Task: estimate the PET-OMAD-S (machine-learned potential) result for Mg3Pb3Cu4In4 (No. 12) (C2/m order with 75% unlike pairs).
Answer: energy relative to the C2/m ordering with 100% unlike pairs 3.741 meV per atom